| formula | symmetry | method | result |
|---|---|---|---|
| rhombohedral Zr6SbN | R-3, #148 | r²SCAN | ε2^inter(0.5 eV) 74; ε2^inter(0.75 eV) 46; ε2^inter(1 eV) 32; ε2^inter(1.25 eV) 25; ε2^inter(1.5 eV) 28; ε2^inter(2 eV) 20 |
| monoclinic MnNb3O8 | Cm, #8 | r2SCAN+U | shortest Nb–O distance 1.77 Å; shortest Mn–O distance 2.01 Å |
| LiCa3RuO6 | R-3c | r²SCAN | electric field gradient Vzz at Li -0.023 ×10²¹ V/m²; lithium electric field gradient (EFG) asymmetry parameter 0.00; magnitude of the Li quadrupole coupling constant 0.023 MHz; highest Li NQR frequency 0.011 MHz; electric field gradient Vzz at Ca -1.60 ×10²¹ V/m²; calcium electric field gradient (EFG) asymmetry parameter 0.32 |
| tetragonal K2ZnSnSe4 | I-42m, #121 | r2SCAN + SOC | spin-orbit-induced spin splitting in the valence band 0.00 meV; conduction-band spin splitting 0.00 meV |
| monoclinic GeTaSe4 | C2/m, #12 | r2SCAN+rVV10 | Drude plasma frequency 2.98 eV; Fermi-surface rms average of vF 4.88 ×10⁵ m/s; ρλ 29.3 ×10⁻¹⁶ Ω m²; ωp,min 1.29 eV; max. plasma freq. 3.69 eV; ρλ along the most favorable axis 17.5 ×10⁻¹⁶ Ω m² |
| hexagonal La3CoWO6S3 | P6_3/m, #176 | r²SCAN | magnitude of the O quadrupole coupling constant 2.29 MHz; highest O NQR frequency 0.614 MHz; electric field gradient Vzz at S -9.67 ×10²¹ V/m²; sulfur electric field gradient (EFG) asymmetry parameter 0.21; magnitude of the S quadrupole coupling constant 16.2 MHz; highest S NQR frequency 8.17 MHz |
| monoclinic KNpO4 | P2_1/c, #14 | r2SCAN shifted to the HSE06 gap | long-wavelength index of refraction 1.97; ε∞ 3.86; refractive index at a wavelength of 589 nm 2.04; long-wavelength refractive-index anisotropy 0.126; birefringence Δn at 589 nm 0.154; Abbe number (νd) 17 |
| hexagonal LiGd3SiS7 | P6_3, #173 | r²SCAN | θCW -7.2 K |
| tetragonal ScNi2Al5 | I4/mmm, #139 | r²SCAN | lightness in the CIE L*a*b* color space 76; CIELAB a* (+ red, − green) 3; color parameter b* -1; C* (CIELAB color) 4 |
| monoclinic SrSnBr4 | C2/m, #12 | r2SCAN+rVV10 | effective mass of electrons 0.61 m₀ |
| trigonal Rb3NaMn2Br8 | P-3m1, #164 | r2SCAN+U+rVV10 | ΔEf -1.61 eV atom⁻¹ |
| hexagonal Gd2RuAl3 | P6_3/mmc, #194 | r²SCAN | average Bader charge of Gd 1.27 e; average Bader charge of Ru -2.98 e; average Bader charge of Al 0.15 e |
| tetragonal BaPt2Sb2 | P4/nmm, #129 | r²SCAN | average Bader volume of Ba 25.2 Å3; average Bader volume of Pt 25.2 Å3; average Bader volume of Sb 23.1 Å3 |
| orthorhombic LaCr2C2 | Fddd, #70 | r²SCAN | real part of the dielectric constant at a wavelength of 633 nm 2.4; Im(ε) at 633 nm 17 |
| monoclinic Ti4MoBi | C2/m, #12 | r²SCAN | average Bader volume of Ti 13.9 Å3; average Bader volume of Mo 23.4 Å3; average Bader volume of Bi 27.6 Å3 |
| trigonal Rb2PtHgH6 | P-3m1, #164 | r2SCAN+rVV10 | hull distance 104 meV/atom; cohesive energy per atom 2.57 eV atom⁻¹; mass density 4.41 g/cc; formation energy E_f calculated with spin–orbit coupling (SOC) -0.311 eV atom⁻¹ |